DFT results

Calculations on the (010) surface of cobalt arsenide sulfide (CoAsS) (space group Pmn2_1) (9.1 Å thin film) with vdW-DF2 (remark: doubtful: it includes the strain energy of another functional's geometry) yield a γ_surf of 1.20 J/m^2.
Calculations on the (101) surface of CuAuPt4 (space group P4/mmm) (10.7 Å thin film) with EAM (force field) yield a γ_surf of 2.24 J/m^2.
Calculations on the (001) surface of Au5Pd4Sc (space group P-1) (18.2 Å thin film) with GGA-PBEsol yield a γ_surf of 1.51 J/m^2.
With r²SCAN, we obtain for the (001) surface of Ag4BaAs2 (space group P4_2/mnm) (8.6 Å thin film) a γ_surf of 0.68 J/m^2.